First-principles data

non-crystalline SiO2 with 4.1 surface OH groups per square nanometer, reaction O-[C5H13O2Si]* + HfCp2Me2 → O-Hf(C5H5)2Me* + [C5H13O2Si]Me (HfCp2Me2 = bis(cyclopentadienyl)dimethylhafnium) at a full inhibitor layer of trimethoxy(propyl)silane (bound by Si(nPr)(OMe)3 + H* → SiC5H13O2* + CH4O; 2.8 per nm²), 1.45 nm² supercell, gas pressure 10 Pa by transition-state theory on rev-vdW-DF2//r2SCAN+rVV10 (remark: not checked against measurements; from a constrained structure, not a true saddle; one patch of a glass that a learned potential made; the final products' energy is unknown; the slab has a lower form; with estimated vibrations) -> log10 of the net rate per site in s⁻¹ at 150 °C, ignoring competing reactions -35.9, log10 of the net rate per site in s⁻¹ at 250 °C, ignoring competing reactions -29.4, log10 of the net rate per site in s⁻¹ at 350 °C, ignoring competing reactions -25.0
bare (0001) face of ruthenium, reaction RuCp2 → C10H9Ru* + H* (by C-H scission; RuCp2 = bis(cyclopentadienyl)ruthenium) at a full inhibitor layer of pyridine (bound by pyridine → pyridine*; 2.5 per nm²), less one molecule per cell,, 1.57 nm² supercell, gas pressure 10 Pa by transition-state theory on rev-vdW-DF2//r2SCAN+rVV10 (remark: not checked against measurements; assumes that the H is carried off; from a constrained structure, not a true saddle; with estimated vibrations) -> log10 of the net rate per site in s⁻¹ at 150 °C, ignoring competing reactions 4.2, log10 of the net rate per site in s⁻¹ at 250 °C, ignoring competing reactions 4.1, log10 of the net rate per site in s⁻¹ at 350 °C, ignoring competing reactions 3.9
amorphous Si3N4 with 4.3×10¹⁴ cm⁻² NH2 and 4.3×10¹⁴ cm⁻² NH, reaction Mo(CO)6 → MoC6O6(NH2)* (in which the surface's Si-N bond parts, with what it took from the surface in brackets) at a full inhibitor layer of 2,2,6,6-tetramethyl-3,5-heptanedione (enol) (bound by Hthd + NH2* → C11H19O2* + NH3; 1.7 per nm²), less one molecule per cell,, 1.16 nm² supercell, gas pressure 10 Pa by transition-state theory on r2SCAN+rVV10 (remark: not checked against measurements; its edge-sharing tetrahedra may be unusually reactive; one patch of a glass that a learned potential made; the product can fall back, so it assumes a further step that takes 1 s; the reference layer relaxed to a lower form; the slab has a lower form; with estimated vibrations) -> log10 of the net rate per site in s⁻¹ at 150 °C, ignoring competing reactions -12.5, log10 of the net rate per site in s⁻¹ at 250 °C, ignoring competing reactions -10.2, log10 of the net rate per site in s⁻¹ at 350 °C, ignoring competing reactions -9.2
non-crystalline Al2O3 with 7.2 surface OH groups per square nanometer, reaction O-H* + RuCp2 → O-Ru(C5H5)* + CpH (RuCp2 = bis(cyclopentadienyl)ruthenium), 1.11 nm² supercell, gas pressure 10 Pa by transition-state theory on r2SCAN+rVV10 (remark: this method missed its lab check on sticking probabilities; one patch of a glass that a learned potential made; the slab has a lower form) -> log10 of the net rate per site in s⁻¹ at 150 °C, ignoring competing reactions -15.9, log10 of the net rate per site in s⁻¹ at 250 °C, ignoring competing reactions -13.0, log10 of the net rate per site in s⁻¹ at 350 °C, ignoring competing reactions -11.0, log10 of the net rate per site in s⁻¹ at 450 °C, ignoring competing reactions -9.5